Compound & System & Functional & Length of the shortest adsorbate-to-surface H-Cu bond [Å] \\
\hline
SiH(NMe2)3 adsorbed on bare Cu(111) & associative (non-dissociative) adsorption at 1.14 nm⁻² & rev-vdW-DF2 & 1.75 \\